Computed values

- HfB₂ (P6/mmm), AlB2-type structure, in shear on (0001) along [1-100], other stresses relaxed: r²SCAN volume change (at 1.4% shear strain) 0.0 %, volume change (at 3.5% shear strain) 0.2 %, volume change (at 7% shear strain) 0.6 %, volume change (at 10.5% shear strain) 1.3 %, volume change (at 14% shear strain) 2.3 %, volume change (at 17.5% shear strain) 3.5 %
- MoP (P6̄m2), WC-type structure, in shear on (0001) along [2-1-10], other stresses relaxed: r²SCAN volume change (at 1.4% shear strain) 0.0 %, volume change (at 3.5% shear strain) 0.1 %, volume change (at 7% shear strain) 0.4 %, volume change (at 10.5% shear strain) 1.0 %, volume change (at 14% shear strain) 1.7 %, volume change (at 17.5% shear strain) 2.5 %
- CuBe (Pm3̄m), in shear on (110) along [1-11], other stresses relaxed: r²SCAN volume change (at 17.5% shear strain) 0.9 %, volume change (at 19.2% shear strain) 1.0 %
- W (Pm-3n), A15 structure, in tension along [110], other stresses relaxed: r²SCAN (remark: past the first instability in r2SCAN) volume change (at 17.5% tensile strain) 6.4 %, volume change (at 20% tensile strain) 7.0 %, volume change (at 22.5% tensile strain) 7.6 %, volume change (at 25% tensile strain) 8.1 %
- NbAl₃ (I4/mmm), D022 structure, in shear on (110) along [1-11], other stresses relaxed: r²SCAN volume change (at 1.4% shear strain) 0.0 %, volume change (at 3.5% shear strain) 0.1 %, volume change (at 7% shear strain) 0.3 %, volume change (at 10.5% shear strain) 0.6 %, volume change (at 14% shear strain) 1.2 %, volume change (at 17.5% shear strain) 1.8 %
- AlSb (F4̄3m), in tension along [110], other stresses relaxed: r²SCAN volume change (at 1% tensile strain) 0.5 %, volume change (at 2.5% tensile strain) 1.2 %, volume change (at 5% tensile strain) 2.4 %, volume change (at 7.5% tensile strain) 3.5 %, volume change (at 10% tensile strain) 4.4 %, volume change (at 12.5% tensile strain) 5.3 %
- NbN (Fm3̄m), in hydrostatic tension: r²SCAN (remark: in r2SCAN the structure is unstable, or nearly so, even before it's strained) volume change (at 0.8% mean linear strain) 2.4 %, volume change (at 2% mean linear strain) 6.1 %, volume change (at 4% mean linear strain) 12.5 %, volume change (at 6% mean linear strain) 19.1 %, volume change (at 8% mean linear strain) 26.0 %, volume change (at 10% mean linear strain) 33.1 %
- ZnO (P6₃mc), wurtzite structure, in biaxial tension in (11-20), equal strains in the plane, free along its normal: r²SCAN volume change (at 15% biaxial strain) 22.7 %, volume change (at 16% biaxial strain) 24.3 %